First-principles data

Formula, Case, Method, Remark, s contribution to the local spin moment in the PAW sphere [electrons]
reduced-density amorphous InGaZnO₄ (ρ = 5.24 g cm⁻³), "H atom (neighbours Zn at 1.74 Å (which has 3 O), In at 1.94 Å (3 O); nearest O at 3.05 and 3.08 Å) at an O vacancy holding one H (charge 0; as H on metal; the missing O was bonded to 2 In and 2 Zn; nearest metals In at 1.8 Å, In at 2.2 Å, Zn at 2.3 Å, Zn at 2.5 Å and Ga at 4.0 Å)", HSE06 on r2SCAN geometries, a learned potential made the glass; this form is never the stable one in HSE06, 0.036